First-principles data

Ti on Ga's site with added H near the interface of amorphous Al2O3 on amorphous InGaZnO4, 2.2 Å into the amorphous InGaZnO4 from interface 1 by r2SCAN (remark: one site in one model; shallow levels aren't counted) => charge state stable throughout the band gap of amorphous InGaZnO4 2 e
antipolar Pbca HfO2 (201) slab in vacuum (3 cation layers), indexed on a 10.0 × 5.2 × 5.0 Å cell, bare by r²SCAN on r²SCAN+rVV10 geometries (remark: not checked against measurements) => ΔE_bulk of the parent phase relative to the m-phase (P21/c) 44.1 meV per cation
a single H adatom on bare Si(100), with buckled dimers (p(2×2)) by transition-state theory on rev-vdW-DF2 with r²SCAN+rVV10's prefactor (remark: the same calculation in r2SCAN+rVV10 missed its lab check on barriers; the search for paths was incomplete; the prefactor is assumed, and may be tenfold off) => adatom hop rate per path along the second-easiest diffusion direction at 25 °C 1.9e-16 s⁻¹, adatom hop rate per path along the second-easiest diffusion direction at 100 °C 1.2e-10 s⁻¹, adatom hop rate per path along the second-easiest diffusion direction at 250 °C 0.00051 s⁻¹, adatom hop rate per path along the second-easiest diffusion direction at 400 °C 2.5 s⁻¹
underdense amorphous InGaZnO4 of density 5.24 g/cm³, O atom (bonded to 2 In and 2 Ga; to 2 In and 1 Ga without the defect; 3.18 Å from the defect) at interstitial H (charge -1; as a hydroxyl; nearest metals Ga at 2.4 Å, Zn at 2.8 Å, In at 2.9 Å, Ga at 3.0 Å and Ga at 3.2 Å) by r2SCAN (remark: such values missed their lab check; a learned potential made the glass; it may ionize in a larger cell; metals trap two of the electrons, and in HSE06 such forms are almost never as stable as charge +1; includes a lasting rearrangement of the glass) => nuclear quadrupole coupling constant C_Q of ¹⁷O 3.08 MHz, EFG asymmetry parameter η 0.63
CoSi2 (Fm-3m), freestanding (111) thin film (t = 1.23 nm), 12 atomic layers, both faces Si-terminated and cut 0.77 Å above the next Co layer, with 8.2 N atoms/nm² adsorbed in an ordered layer on the top face, 300 K, current along [10-1] by RPBE on rescaled r²SCAN geometries (remark: not checked against measurements) => G_ball/W 10.7 G₀/nm, Sharvin conductance per unit area 0.670 ×10¹⁵ S/m², specific ballistic conductance (G/A) divided by its bulk value 0.855, conductivity relative to bulk at the same constant relaxation time 0.552, ballistic conductance normalized to the clean-film value in the same crystallographic direction 0.802
the reaction CH2CC* → CHCC* + H* on Al-terminated θ-CuAl2(001) by RPBE//rev-vdW-DF2 (remark: the surface itself rearranges) => forward activation barrier from the adsorbed reactant 1.52 eV
bare Mo(110), ordered monolayer of the amine C4H11N (R-NH2 → RNH2*, R = butyl) by BEEF-vdW on rev-vdW-DF2 geometries (remark: this kind of calculation missed its lab check) => molecular areal density of lowest energy per molecule (candidates 3.58, 4.09 and 4.77) 3.58 molecules/nm²
Zn vacancy containing extra H near the interface of amorphous HfO2 on amorphous InGaZn4O7, 2.2 Å into the amorphous InGaZn4O7 from interface 1 by HSE06 (remark: one site in one model; the passivant doesn't stay bonded at the defect; the defect moves or rebonds away from this site) => net spin moment, q = +1 0.00 Bohr magnetons, closest-neighbor bond length of the H atom, to O, charge state +1 0.973 Å, IAO charge of the H atom, charge state +1 0.37 e
a regular O atom near the interface of amorphous HfO2 on amorphous InGa3Zn2O8, 0.9 Å into the amorphous HfO2 from interface 2, total charge +1, reaction: O-H → H on another O, sought towards the channel's middle by HSE06 (remark: one path at one site in one model; not checked against measurements) => activation energy for the reverse reaction, Ea,r 0.73 eV
a-InGaO (In:Ga = 1:2), O atom (bonded to 1 In and 2 Ga; 3.08 Å from the defect) at an O vacancy (charge 0; the missing O was bonded to 1 In and 3 Ga; nearest metals In at 1.8 Å, Ga at 1.9 Å, Ga at 2.3 Å, Ga at 2.3 Å and Ga at 3.2 Å) by LAK on r²SCAN geometries (remark: such values missed their lab check; a learned potential made the glass) => nuclear quadrupole coupling constant C_Q of ¹⁷O 5.22 MHz
Mo(CO)6 on α-quartz SiO2(0001) with 9.7 geminal silanols per nm², coverage 0.70 per nm², intact by CCSD(T)-corrected RPA+rSE//r²SCAN+rVV10 (remark: not checked against measurements) => adsorbate binding energy Eb (more negative = stronger binding) -0.50 eV
reaction Sc(Cp)* → Sc* + (Cp)* on Al/Sc-terminated Al3Sc(111) by harmonic transition-state theory on r²SCAN+rVV10//rev-vdW-DF2 (remark: the same calculation in rev-vdW-DF2 missed its lab check on barriers; a much lower path may exist; DFT didn't follow the whole path) => lg(k_fwd/s⁻¹) at 200 °C -11.0, lg(k_fwd/s⁻¹) at 300 °C -6.8, lg(k_fwd/s⁻¹) at 400 °C -3.9, lg(k_rev/s⁻¹) at 300 °C, site-normalised, unit coverages 5.9